Computed values

β-Ge3N4 in P63/m by r2SCAN → electron mass (in the ab plane) 0.28 m_e, electron mass (along c) 0.24 m_e